Computed values

r2SCAN+rVV10 predicts that one Rh adatom at the triangular-microfaceted B step of the Ag(111) surface (remark: the adatom is metastable, as it's lower once it enters or rearranges the surface) has a first-neighbor distance to Ag at the foot of the step of 2.62 Å, an AIM atomic charge at the step's foot of -0.16 e and a magnitude of the Hirshfeld spin moment at the step's foot of 0.92 μB.